First-principles data

* AgCuNiSn (space group P21/m), neutral Sn vacancy, 32-atom cell, from the pure elements: DFT-PBEsol (remark: doubtful) energy of formation 1.25 eV
* intermetallic YPd5Ga (space group P4/mmm), neutral vacancy on the Y sublattice (V_Y), 28-atom cell, chemical potentials of the pure elements: optB88-vdW (remark: doubtful: it includes the strain energy of another functional's geometry) energy of formation 5.24 eV
* Mg3ZrPd4 (space group P4/mmm), neutral Zr-on-Pd antisite (8-fold site), 32-atom cell, from the pure elements: mBEEF (remark: doubtful: it includes the strain energy of another functional's geometry) energy of formation 2.84 eV
* Ga4AlP2As3 (space group P1), neutral vacancy on the Ga sublattice (V_Ga) (site 3 of 4), 30-atom cell, chemical potentials of the pure elements: PBEsol+D3(BJ) (remark: doubtful: it includes the strain energy of another functional's geometry) energy of formation 3.99 eV
* strontium scandium palladium phosphide Sr2ScPd7P3 (space group I-4m2), neutral vacancy on the P sublattice (V_P) (4-fold site), 26-atom cell, chemical potentials of the pure elements: PET-OMat-S (machine-learned potential) energy of formation 2.44 eV
* tantalum titanium vanadium carbide Ta3TiVC5 (space group R3m), neutral vacancy on the C sublattice (v_C) (site 4 of 5), 40-atom cell, chemical potentials of the pure elements: DFT-PBEsol energy of formation 0.98 eV
* hafnium nitride Hf6N5 (space group C2/m), neutral vacancy on the N sublattice (V_N) (site 2 of 3), in the nitrogen-rich limit, using a cell of 33 atoms: PET-OMat-S (machine-learned potential) energy of formation 3.22 eV
* gallium aluminum arsenide Ga2AlAs3 (space group R3), neutral vacancy on the As sublattice (V_As) (site 3 of 4), 48-atom cell, chemical potentials of the pure elements: OFR2 (remark: doubtful: it includes the strain energy of another functional's geometry) energy of formation 3.65 eV
* francium gold chloride Fr4AuCl3 (space group Cmmm), neutral antisite Cl on the Au sublattice (Cl_Au), 32-atom cell, chemical potentials of the pure elements: DFT-HSE06 (remark: doubtful: it includes the strain energy of another functional's geometry) energy of formation -3.68 eV
* Pb5S2Se2Te (space group Cm), neutral Li interstitial, 30-atom cell, from the pure elements: AM05 (remark: doubtful: it includes the strain energy of another functional's geometry) energy of formation -0.49 eV
* NbSi4C5 (space group P3m1), neutral C vacancy (site 5 of 5), 70-atom cell, from the pure elements: MS1 (remark: doubtful: it includes the strain energy of another functional's geometry) energy of formation 4.39 eV
* ZrTiAu6 (space group C2/m), neutral Au vacancy (next to 8 Au, 3 Ti and 1 Zr), 32-atom cell, from the pure elements: DFT-HSE06 (remark: doubtful: it includes the strain energy of another functional's geometry) energy of formation 1.32 eV
* intermetallic SrMg4La5 (space group P4/mmm), neutral vacancy on the Mg sublattice (V_Mg) (site 1 of 2), 40-atom cell, chemical potentials of the pure elements: DFT-PBEsol energy of formation 1.37 eV
* Cd4ZnSe4Te (space group Cm), neutral vacancy on the Se sublattice (V_Se) (site 2 of 4), 30-atom cell, chemical potentials of the pure elements: DFT-PBEsol energy of formation 2.61 eV
* Ba2MgSeO6 (space group Fm-3m), neutral H in an interstitial position (H_i), 40-atom cell, chemical potentials of the pure elements: SevenNet-0 (machine-learned potential) energy of formation -0.31 eV
* hafnium zirconium titanium nitride HfZr4TiN6 (space group P3m1), neutral vacancy on the N sublattice (V_N) (site 6 of 6), 36-atom cell, chemical potentials of the pure elements: PET-MAD-S 1.6 (machine-learned potential) energy of formation 3.23 eV
* intermetallic TiNbMo6 (space group Amm2), neutral antisite Ti on the Nb sublattice (Ti_Nb), 32-atom cell, chemical potentials of the pure elements: OFR2 (remark: doubtful: it includes the strain energy of another functional's geometry) energy of formation -0.01 eV
* GaAl5P3As3 (space group Pm), neutral antisite P on the As sublattice (P_As) (site 2 of 3), 24-atom cell, chemical potentials of the pure elements: DFT-PBEsol energy of formation -0.30 eV
* Ti2Ta2GeSi (space group P4mm), neutral vacancy on the Ge sublattice (V_Ge), 24-atom cell, chemical potentials of the pure elements: OFR2 (remark: doubtful: it includes the strain energy of another functional's geometry) energy of formation 3.97 eV
* yttrium hafnium cobalt arsenide YHfCoAs2 (space group P6_3mc), neutral antisite As on the Hf sublattice (As_Hf), 30-atom cell, chemical potentials of the pure elements: WC (remark: doubtful: it includes the strain energy of another functional's geometry) energy of formation 2.74 eV
* intermetallic Ba4ZnAl (space group P4/mmm), neutral antisite Al on the Zn sublattice (Al_Zn), 24-atom cell, chemical potentials of the pure elements: MACE-MPA-0 (machine-learned potential) energy of formation 0.17 eV
* indium gold arsenide InAuAs2 (space group C2/m), neutral antisite In on the As sublattice (In_As), 36-atom cell, chemical potentials of the pure elements: PET-OMAD-S (machine-learned potential) energy of formation 0.50 eV
* intermetallic Sc2AuAl3 (space group R-3m), neutral antisite Au on the Sc sublattice (Au_Sc), 24-atom cell, chemical potentials of the pure elements: DFT-PBEsol energy of formation 1.12 eV
* intermetallic RuRh2Al3 (space group P4/mmm), neutral antisite Rh on the Ru sublattice (Rh_Ru), 24-atom cell, chemical potentials of the pure elements: DFT (LDA) (remark: doubtful: it includes the strain energy of another functional's geometry) energy of formation -1.02 eV